{"compound": "NNb3", "space_group": "Pnma", "system": "(100)-oriented surface, 8.2 Å film", "method": "PET-OMat-S (machine-learned potential)", "surface energy per unit area [J/m²]": 2.10}
{"compound": "Au4Ag7", "space_group": "P-6m2", "system": "Pt substituting for Au (11-fold site), 1 in 16", "method": "DFT-PBEsol", "energy of substitution [eV]": 0.15}
{"compound": "B1 SSc", "system": "Se_S center, 3.7% Se", "method": "DFT-PBEsol", "D(E) averaged from about 0.4 eV below to about 0.4 eV above EF [states/eV per atom]": 0.516}
{"compound": "CaCu2Ga2Sc", "space_group": "P-3m1", "method": "DFT-r2SCAN", "formation energy [eV/atom]": -0.50}
{"compound": "AlCu2LaMg", "space_group": "I-4m2", "system": "(100)-oriented surface, 8.3 Å film", "method": "HSEsol", "remark": "doubtful: it includes the strain energy of another functional's geometry", "surface energy per unit area [J/m²]": 1.16}
{"compound": "Br4Cs5H", "space_group": "I4/mmm", "system": "(100)-oriented surface, 10.1 Å film", "method": "DFT-PBEsol", "surface energy per unit area [J/m²]": 0.16}
{"compound": "AlAs4In6P3", "space_group": "Cm", "method": "optB88-vdW", "D(E) averaged from about 0.4 eV below to about 0.4 eV above EF [states/eV per atom]": 0.447}
{"compound": "BaPdSi", "space_group": "P2_13", "method": "DFT-PBEsol", "formation energy [eV/atom]": -0.75}
{"compound": "GaGeSb", "space_group": "R-3m", "method": "DFT-PBEsol", "V/N [A^3/atom]": 26.7}
{"compound": "RuTaZr", "space_group": "I4mm", "method": "MACE-MPA-0 (machine-learned potential)", "lowest optical-branch frequency at the BZ center (negative for an imaginary mode) [1/cm]": 136.6}
{"compound": "Ti3SiGe5", "space_group": "C2", "method": "PET-MAD-S 1.6 (machine-learned potential)", "Voigt–Reuss–Hill shear modulus [GPa]": 76.18, "Young's modulus (Voigt–Reuss–Hill average) [GPa]": 185.5, "largest normal-mode wavenumber at the simulation cell's Brillouin-zone center [1/cm]": 319.6, "mixing energy relative to TiSi2 and TiGe2 in the P6222 structure [meV atom⁻¹]": 10.67, "νH": 0.217, "isotropic aggregate VP [km s⁻¹]": 5.753}
{"compound": "chalcopyrite P2SiZn", "system": "Sb_Zn center, 1 in 10", "method": "DFT (LDA)", "remark": "doubtful: it includes the strain energy of another functional's geometry", "energy of substitution [eV]": 3.40}
{"compound": "BGaNP", "space_group": "Pmc2_1", "system": "Ge_B center, 1 in 8", "method": "DFT-r2SCAN", "energy of substitution [eV]": 2.08}
{"compound": "O4VZn2", "space_group": "Imma", "system": "Au_Zn center (4-fold site), 1 in 8", "method": "r2SCAN+D3(BJ)-ATM", "energy of substitution [eV]": 4.30}
{"compound": "BiCa2S", "space_group": "R-3m", "method": "PET-OMat-S (machine-learned potential)", "B0 [GPa]": 42}
{"compound": "CsF6I", "space_group": "R-3", "method": "DFT-r2SCAN", "remark": "doubtful", "hole effective mass (harmonic mean over directions) [m0]": 4.489}